Computed values

According to DFT (PBEsol), a Rh substitutional on Co (RhCo) (site 2 of 3) in Ni₂Pd₅Co₃ in P3m1 (16.7% Rh doping) has an a of 2.655 Å, a lattice parameter c of 21.13 Å, an average nearest-neighbor distance at the 12-coordinate dopant site of 2.653 Å and a relative change in mean atomic volume of 1.232 %.

According to DFT (PBEsol), the (010) surface of RuNiCu in Imm2 (5.4 Å film) has an average nearest-neighbour interatomic distance of 2.494 Å, a film thickness measured between the outermost atomic centers of 3.656 Å and a shortest interatomic distance of 2.455 Å.

At the HSE06 hybrid DFT level, a neutral vacancy on the F sublattice (VF) (5-fold site) in CrRb₂F₅ in P4/mmm (supercell size: 32 atoms, reference: pure elements) (remark: doubtful: it includes the strain energy of another functional's geometry) shows a formation enthalpy of 4.93 eV.

According to MVS, a Br substitutional on O (BrO) in zinc-blende ZnO (1 in every 16 substituted) has a calculated largest gap near E_F of 1.336 eV and a calculated energy gap between occupied and unoccupied states of 0.000 eV. In the lab, undoped ZnO (zinc blende, F-43m) shows a band gap of 3.27 eV.

According to vdW-DF-C09, the (11-20) Pd₂MgSr surface in R-3m (film 6.8 angstroms in thickness) has a density of states within about 0.2 eV of the Fermi energy of 0.496 states/eV per atom.

According to HSE06 hybrid DFT, the (110) surface of Ba2YOsO6 in Fm-3m (5.9 Å film) (remark: not the ground state) has a total magnetic moment per atom of 0.30 Bohr magnetons per atom.

According to HSE06 hybrid DFT, ZnHgS₂ in Pmn2₁ has a calculated electronic band gap of 1.47 eV.

At the vdW-DF2 level, the (10-10) Ir₂B₃ surface in P6₃/mmc (film 8.0 angstroms in thickness) shows a workfunction of 5.43 eV.

At the r2SCAN meta-GGA level, CaMgF4 in I41md shows a V/N of 13.3 A^3/atom.

According to r2SCAN meta-GGA, a B substitutional on N (BN) in AgNCO in R-3 (1 in every 12 substituted) (remark: doubtful: the cell isn't fully relaxed) has a total spin magnetic moment of the cell of 2 μB and a highest spin magnetic moment among all atomic sites of 0.547 μB.

According to WC, TaNb2Mo3 in Amm2 has a calculated electronic band gap of 0.00 eV.

According to HSE06 hybrid DFT, a neutral Pb vacancy in a sheet of BaPbI (24-atom cell) (remark: doubtful) has a total spin magnetic moment of the cell of 2 μB.